Calculated properties

Zn2SSe (space group P-4m2)
functional: LDA
mean atomic volume: 19.9 A^3/atom